Calculated properties

MoO2Cl2 adsorbed on a full inhibitor layer of aniline (bound by aniline + OH* → C6H6N* + H2O; 4.3 per nm²) on a-InGaZnO4 with an OH site density of 6.9 sites/nm² (cell footprint 1.16 nm²) was studied in transition-state theory on optB88-vdW//r2SCAN+rVV10 (remark: not checked against measurements; one patch of a glass that a learned potential made; the slab has a lower form; with estimated vibrations), where its Arrhenius Ea for molecular desorption at 400 °C equals 0.59 eV, its log10 of the molecular desorption rate constant in s⁻¹ at 250 °C equals 10.7, its log10 of the molecular desorption rate constant in s⁻¹ at 400 °C equals 12.0 and its log10 of the molecular desorption rate constant in s⁻¹ at 550 °C equals 12.8. Within r2SCAN+rVV10, the reaction O-H* + MoO2Cl2 → O-MoO2Cl* + HCl at a full inhibitor layer of acetic acid (bound by AcOH + OH* → C2H3O2* + H2O; 0.7 per nm²) on methylated amorphous SiO2 (a model of SiOCH), with 2.8 Si-CH3 and 1.4 OH per nm² (1.45 nm² cell) (remark: not checked against measurements; one patch of a glass that a learned potential made; the slab may have a lower form) is found to have an ETS − E(separated reactants) of 0.66 eV, a reaction barrier from the adsorbed state of 1.23 eV, a reaction energy to the adsorbed products, relative to the separated reactants of 0.12 eV and an energy of the separated products relative to the separated reactants of 0.40 eV.